Calculated properties

According to DFT (LDA), TaS2 (R-3m, #166) (-0.8% strain applied along the [1-100] axis) has an electronic DOS in a window of about ±0.2 eV centered on the Fermi energy of 0.467 states/eV per atom, a mean Fermi speed of 5.529 10⁵ m/s, an energy relative to the unstrained structure of 0.682 meV per atom and a uniaxial stress (tension positive) of -1.403 GPa.
According to MS-PBEl, VSn2S3Se3 (R3, #146) (+2.4% isotropic strain within the (0001) plane) has an electronic DOS in a window of about ±0.2 eV centered on the Fermi energy of 0.284 states/eV per atom.
According to PBEsol+SOC, V5Pd (P4/mmm, #123) (lattice fixed to that of Ti5Pd) has an electronic DOS in a window of about ±0.2 eV centered on the Fermi energy of 1.391 states/eV per atom.
At the DFT (PBEsol) level, Ti2Ni3 (C2/m, #12) shows an electronic DOS in a window of about ±0.2 eV centered on the Fermi energy of 0.947 states/eV per atom, a G_Hill of 56.17 GPa, a VRH-averaged elastic modulus E of 152.8 GPa, a ν (Hill average) of 0.360, a longitudinal wave velocity of the polycrystalline aggregate of 5.918 km/s and a S-wave velocity of the polycrystalline material of 2.770 km/s.
According to r2SCAN+rVV10, Zr3AgZn2 (P4/mmm, #123) has an electronic DOS in a window of about ±0.2 eV centered on the Fermi energy of 0.587 states/eV per atom.
According to DFT (PBEsol), Ir2RhAl3 (Cmmm) (-1% biaxial strain in the (001) plane) (remark: doubtful: the average over energy may be far from the value at the Fermi level itself, and can even change the other way) has an electronic DOS in a window of about ±0.2 eV centered on the Fermi energy of 0.304 states/eV per atom.
At the DFT (LDA) level, ScPt2Pb (Fm-3m, #225) (lattice fixed to that of ScCo2Pb) shows an electronic DOS in a window of about ±0.2 eV centered on the Fermi energy of 0.465 states/eV per atom and a mean Fermi speed of 6.684 10⁵ m/s.
At the AM05 level, InAl3N2As2 (P3m1, #156) (-1% isotropic strain within the (11-20) plane) shows an electronic DOS in a window of about ±0.2 eV centered on the Fermi energy of 0.076 states/eV per atom.
At the mBEEF level, Pt2HfGe2 (I4/mmm, #139) shows an electronic DOS in a window of about ±0.2 eV centered on the Fermi energy of 0.432 states/eV per atom.
According to HISS, BaPdZn2Si (I4mm) has an electronic DOS in a window of about ±0.2 eV centered on the Fermi energy of 0.379 states/eV per atom.
According to DFT (PBEsol), Sr4Zn (I4/mmm, #139) has an electronic DOS in a window of about ±0.2 eV centered on the Fermi energy of 0.954 states/eV per atom, a G_Hill of 11.29 GPa, a VRH-averaged elastic modulus E of 27.64 GPa, a C11 of 38.32 GPa, a C12 of 1.53 GPa and a C13 of 10.71 GPa.
According to DFT (PBEsol), GeSi4C5 (Cm) has an electronic DOS in a window of about ±0.2 eV centered on the Fermi energy of 0.123 states/eV per atom.
At the hybrid DFT (HSE06) level, MgCuZn (Pm, #6) shows an electronic DOS in a window of about ±0.2 eV centered on the Fermi energy of 0.194 states/eV per atom.
According to vdW-DF2, LaAuSi (I-4m2, #119) has an electronic DOS in a window of about ±0.2 eV centered on the Fermi energy of 0.708 states/eV per atom.
According to DFT (LDA), AlTe (P63/mmc, #194) has an electronic DOS in a window of about ±0.2 eV centered on the Fermi energy of 0.294 states/eV per atom, a mean Fermi speed of 8.665 10⁵ m/s and a structural energy difference relative to the R3m form of 100.2 meV per atom.
At the DFT (LDA) level, Mg4CuGa (I422, #97) (+3% isotropic strain within the (100) plane) shows an electronic DOS in a window of about ±0.2 eV centered on the Fermi energy of 0.336 states/eV per atom, an energy relative to the unstrained structure of 5.619 meV per atom and a direction-averaged in-plane stress σip (positive for tension) of 1.866 GPa.
According to BEEF-vdW, TiTaWAl (P4mm, #99) has an electronic DOS in a window of about ±0.2 eV centered on the Fermi energy of 0.594 states/eV per atom and a mean Fermi speed of 2.804 10⁵ m/s.
At the hybrid DFT (HSE06) level, Ba4MgAl (P4/mmm, #123) shows an electronic DOS in a window of about ±0.2 eV centered on the Fermi energy of 0.673 states/eV per atom, a G_Hill of 10.41 GPa, a VRH-averaged elastic modulus E of 24.79 GPa, a C11 of 29.90 GPa, a C12 of 6.65 GPa and a C13 of 7.57 GPa.
According to DFT (r2SCAN), AuNiIn (F-43m, #216) has an electronic DOS in a window of about ±0.2 eV centered on the Fermi energy of 0.645 states/eV per atom and a mean Fermi speed of 6.539 10⁵ m/s.
At the DFT (r2SCAN) level, Pb2VO4 (I4/mmm, #139) shows an electronic DOS in a window of about ±0.2 eV centered on the Fermi energy of 0.228 states/eV per atom, a degree of spin polarisation around EF of 99.76 % and a largest single-site spin moment (m_max) of 0.916 μB.
At the DFT (r2SCAN) level, ZrV5O3 (P31m, #157) shows an electronic DOS in a window of about ±0.2 eV centered on the Fermi energy of 0.766 states/eV per atom.
According to HSE03, YScPd2Ga2 (P-3m1) has an electronic DOS in a window of about ±0.2 eV centered on the Fermi energy of 0.470 states/eV per atom.
According to TPSS, AlB3As4 (R3m) (at 16 GPa) has an electronic DOS in a window of about ±0.2 eV centered on the Fermi energy of 0.106 states/eV per atom.
According to DFT (LDA), TiIrRhPt (Pmmm, #47) (+1.5% strain applied along the [100] axis) has an electronic DOS in a window of about ±0.2 eV centered on the Fermi energy of 0.525 states/eV per atom and a mean Fermi speed of 5.090 10⁵ m/s.